Computed values

compound & symmetry & system & theory & remark & result & experiment \\
\hline
HfSnS$_2$Se$_2$ & #8 & +1.6% biaxial strain parallel to (001) & DFT (PBEsol) & - & lattice constant a 13.02 Å; lattice constant b 7.599 Å; lattice constant c 7.314 Å; density 5.778 g/cm³; mean distance to the nearest neighbour 2.585 Å; shortest distance from S to its first shell of neighbours 2.485 Å & - \\
corundum V2O3 & R-3c & - & DFT (PBEsol) & - & lattice constant a 4.780 Å; lattice constant c 14.24 Å; density 5.297 g/cm³; mean distance to the nearest neighbour 1.949 Å; shortest distance from V to its first shell of neighbours 1.949 Å; longest distance from V to its first shell of neighbours 2.015 Å & a = 4.94, c = 13.95 Å (D5_1 type (corundum)), density 4.87 g/cm³ (corundum, given as specific gravity) \\
YScGaN$_3$ & #156 & -3.6% biaxial strain parallel to (0001) & DFT (PBEsol) & - & volume 11.0 Å³ per atom & - \\
Pb2SSe & R-3m & +3% shear strain between [1-100] and [0001] & DFT (PBE) & - & mean distance to the nearest neighbour 2.993 Å; shortest distance from Se to its first shell of neighbours 3.053 Å; longest distance from Se to its first shell of neighbours 3.116 Å & - \\
TeTiO$_4$ & #65 & - & DFT (PBEsol) & - & lattice constant a 6.797 Å; lattice constant b 6.810 Å; lattice constant c 3.151 Å; density 5.453 g/cm³; mean distance to the nearest neighbour 2.001 Å & - \\
Pb$_5$CdTe$_6$ & #12 & uniaxially strained by +1% along [100] & PET-MAD-S 1.6 (machine-learned potential) & - & volume 34.0 Å³ per atom & - \\
NiAgCu2 & P2/m & - & DFT-LDA & doubtful: it includes the strain energy of another functional's geometry & formation energy 0.20 eV per atom & - \\
Ti2CoNiSi2 & Amm2 & +3% biaxial strain in the (010) plane & MACE-MPA-0 (machine-learned potential) & - & volume 13.4 Å³ per atom & - \\